Li6Mn2ON2S [P4bm, #100] | r2SCAN | net magnetic moment 0.0 μB/atom
Fe2Pd6B [Fm-3m, #225] | r2SCAN | density 10.06 g/cm³ | energy above competing phases 34 meV/atom | cohesive energy 4.63 eV/atom | states at Fermi level 0.29 per eV per atom